Li2CdGeS4 (space group Pmn21), (010) surface by r2SCAN -> surface energy 0.26 J/m^2
Ba-Rh-Bi compound BaRh2Bi2 (space group P2_1/m), (100) surface by r2SCAN -> DFT-r2SCAN adsorption energy of atomic oxygen 0.099 eV, energy of adsorption of OOH (r²SCAN meta-GGA) 2.34 eV, ΔE(O*) − ΔE(OOH*) computed with r2SCAN -2.24 eV
NdMn4Si2 (space group P42/mnm), (211) surface by r2SCAN -> vacuum work function 3.91 eV
Heusler Ni2TiGa by r2SCAN, from the Fermi surface -> ⟨ħω_p⟩ 4.11 eV
strontium platinum nitride Sr2PtN2 (space group I4/mmm), (110) surface by r2SCAN -> ionization energy 2.81 eV
B1 Cu2 Ga1 O4 (space group I-4), (112) surface by r2SCAN -> surface energy 0.87 J/m^2
silver zinc gallium telluride AgZnGaTe3 (space group C222_1) by r2SCAN+rVV10 -> volume 29.4 Å3/atom
nickel germanate (space group Fd-3m) by r2SCAN -> shear modulus G 89 GPa, modulus of elasticity 233 GPa